crystal & symmetry & theory & E$_{rel}$ (reference: Cm ordering, 56% unlike pairs) [meV atom⁻¹] \\
\hline
MgZnO2 & Cm & WC & 0.011 \\